Simulation summary

r2SCAN run on PtLu2O2 (I4/mmm), in the La2PtO2 lattice finished: density of states within about 0.2 eV of the Fermi level = 0.070 states/eV per atom
r2SCAN run on B2NAs (P-4m2), -1.6% uniaxial strain along [001] finished: energy relative to the unstrained cell = 3.310 meV/atom, uniaxial stress, positive in tension = -6.690 GPa
PBEsol run on tolovkite (IrSbS) (P213) finished: calculated band gap = 1.29 eV
r2SCAN run on LaMgNi2Ga2 (C2/m) finished: volume = 18.0 Å³/atom
PBEsol run on Hf2MgC (P6_3/mmc) (remark: doubtful: the average over energy may be far from the value at the Fermi level itself, and can even change the other way) finished: density of states within about 0.2 eV of the Fermi level = 0.680 states/eV per atom
sX-LDA run on PbSnSi2O8 (Cmmm) finished: calculated band gap = 2.61 eV
HSE06 run on MgCd2HgTe4 (Pm) finished: formation energy = -0.62 eV/atom
PBEsol run on In5Au (P4/mmm) (remark: without LO-TO splitting) finished: highest zone-center phonon = 110 cm-1
r2SCAN run on Ba2N2F (C2/c), +2% (001) biaxial strain finished: lattice constant a = 14.19 Å, lattice constant b = 4.264 Å, lattice constant c = 6.964 Å, density = 5.244 g/cm³, mean distance to the nearest neighbour = 2.096 Å, shortest distance from N to its first shell of neighbours = 1.285 Å
PET-OMat-S (machine-learned potential) run on ZnGaInO4 (R3m) finished: volume = 12.2 Å³/atom
r2SCAN run on TiVSi2 (Pmc21) finished: volume = 13.8 Å³/atom
r2SCAN run on bcc Ta finished: lattice constant a = 3.305 Å, density = 16.65 g/cm³, mean distance to the nearest neighbour = 2.862 Å, shortest distance from Ta to its first shell of neighbours = 2.862 Å, longest distance from Ta to its first shell of neighbours = 2.862 Å [experimental value: a = 3.303 Å (bcc, bulk), density = 16600 kg/m³ (at STP)]